HgCsBr₃ (Pm-3m, No. 221)
functional: r2SCAN+rVV10
magnetic moment: 0.0 μB/atom